GAM gives YIr4In in F-43m (on the lattice of YNi4In) a D(E) averaged from about 0.2 eV below to about 0.2 eV above EF of 0.822 states/eV per atom. PBEsol gives ScInAlN3 in P3m1 (-2.25% uniaxial strain along [1-100], other dimensions held) a strain-induced change in total energy of 7.424 meV per atom and a σ (uniaxial, tension positive) of -9.812 GPa. MN12-SX gives PtSeS in P3m1 a computed band-gap energy of 0.77 eV. PBEsol predicts that MoZr2TiN4 in Pmm2 has a wavenumber of the lowest-lying optical phonon at the Brillouin zone centre (negative if imaginary) of -158.3 cm-1. PET-OMAD-S+D3(BJ) (machine-learned potential) predicts that Na3InI2Cl4 in P-1 (+1% biaxial strain in the (001) plane) has a wavenumber of the lowest-lying optical phonon at the Brillouin zone centre (negative if imaginary) of 38.01 cm-1. mBEEF gives Ti8CO in Fm-3m a volume of 14.5 Å^3/atom. HISS predicts that ZnSnBi2 in I-42d has a Voigt–Reuss–Hill shear modulus of 22.96 GPa, an isotropic Young's modulus in the Voigt–Reuss–Hill (VRH) scheme of 58.43 GPa, a C11 of 62.30 GPa, a C12 of 32.94 GPa, a C13 of 32.42 GPa and a C33 of 64.67 GPa. HSE12s gives LaAuGa6 in P4/mmm (at 5 GPa) a volume of 18.9 Å^3/atom. MACE-MPA-0+D3(BJ) (machine-learned potential) predicts that Cd2HgZn3Se6 in P3m1 (remark: without LO-TO splitting) has a highest phonon wavenumber at q = 0 (without LO–TO splitting) of 224 cm-1. r2SCAN gives RbIrTe2 in P-3m1 (remark: without LO-TO splitting) a highest phonon wavenumber at q = 0 (without LO–TO splitting) of 177 cm-1. rVV10 gives Ga2Si4O11 in P-1 (remark: doubtful) a mh* (harmonic average over directions) of 5.137 m_0. WC gives Mg3Cd3HfO8 in C2/m (remark: doubtful: it includes the strain energy of another functional's geometry) an enthalpy of mixing ΔH_mix from the Fm-3m end members Mg6HfO8 and Cd6HfO8 of 58.68 meV per atom. MACE-MPA-0 (machine-learned potential) gives BaPb3O4 in I4mm a volume of 23.6 Å^3/atom. r2SCAN predicts that AuInAt4 in I-4 has a computed band-gap energy of 1.19 eV. r2SCAN predicts that BaNi3Zn2 in P6/mmm has a formation energy of -0.11 eV/atom. r2SCAN predicts that In4PSb3 in R3m (-4.5% biaxial strain in the (0001) plane, other dimensions held) (remark: without LO-TO splitting) has a highest phonon wavenumber at q = 0 (without LO–TO splitting) of 324 cm-1. r2SCAN gives ordered Ta0.75Nb0.25As in C2 a formation energy of -0.68 eV/atom. PBEsol predicts that MgAl2Se4 in I-42m has a volume of 24.7 Å^3/atom. r2SCAN predicts that Sn5SSe3Te in R3m has a volume of 28.3 Å^3/atom. r2SCAN gives GaAl2P2As in I-4m2 (+3% uniaxial strain along [110]) a wavenumber of the lowest-lying optical phonon at the Brillouin zone centre (negative if imaginary) of 101.2 cm-1, a direction-averaged lattice contribution to the thermal conductivity at room temperature of 45.72 W/(m K), a phonon thermal conductivity κph in the plane normal to c at room temperature of 52.88 W/(m K) and a κl,avg (300 K, no isotope scattering) of 46.97 W/(m K). PBEsol predicts that MgY2ScN in P4/mmm has a D(E) averaged from about 0.4 eV below to about 0.4 eV above EF of 0.739 states/eV per atom. SevenNet-l3i5 (machine-learned potential) gives Sc3CoRuNi in I4/mmm a Voigt–Reuss–Hill shear modulus of 36.31 GPa, an isotropic Young's modulus in the Voigt–Reuss–Hill (VRH) scheme of 99.09 GPa, a highest zone-center phonon frequency of the computed cell of 269.7 cm-1, an enthalpy of mixing ΔH_mix from the P4/mmm end members Sc3Ru2Ni and Sc3Co2Ni of -24.50 meV per atom, a Poisson's ratio (Voigt–Reuss–Hill average) of 0.365 and a longitudinal acoustic velocity (polycrystalline average) of 5.275 km s⁻¹. PBEsol gives Ti3ZnN2 in P63/mmc a wavenumber of the lowest-lying optical phonon at the Brillouin zone centre (negative if imaginary) of 65.88 cm-1, a phonon-limited in-plane resistivity ρab at room temperature of 40.52 μΩ cm, a 300 K lattice-scattering resistivity along c of 45.40 μΩ cm, an electron-phonon interaction constant lambda of 0.358 and an electronic mean free path at room temperature of 6.724 nm. DD-RSH-CAM predicts that Hf3SSe5 in P3m1 (at 2 GPa) has a computed band-gap energy of 0.98 eV. LDA gives Cd4Al in Immm a volume of 19.3 Å^3/atom. MACE-MPA-0 (machine-learned potential) predicts that HfRu2P2 in I4/mmm has a wavenumber of the lowest-lying optical phonon at the Brillouin zone centre (negative if imaginary) of 69.86 cm-1. PBEsol+U gives Zr3MnO in Pm-3m (remark: doubtful) a bulk modulus B0 of 134 GPa. PET-MAD-S 1.6 (machine-learned potential) predicts that ordered Li0.5K0.5AlS2 in I-4 has a volume of 22.7 Å^3/atom. PBEsol gives AgCuSn in Amm2 a D(E) averaged from about 0.2 eV below to about 0.2 eV above EF of 0.328 states/eV per atom, a mean Fermi speed of 9.676 10⁵ m/s, an orientationally averaged unscreened plasma frequency of 7.593 eV and a product of resistivity and electron mean free path, averaged over directions of 9.879 10⁻¹⁶ Ω m². r2SCAN gives V2Ni3 in I4/mmm a calculated density of 8.151 g cm⁻³, a mean distance to the closest neighbouring atom of 2.491 Å, a cell parameter a of 2.497 Å, a c-axis length of 18.16 Å and a mean bond length between the Ni site and its 12 nearest neighbours of 2.516 Å. optB88-vdW gives MoVTe4 in P-6m2 (-4.5% uniaxial strain along [1-100], other dimensions held) a maximum local spin moment of 0.885 μB. PBEsol predicts that ordered Mg0.2Cd0.4Zn0.4Se in Imm2 has a volume of 25.3 Å^3/atom.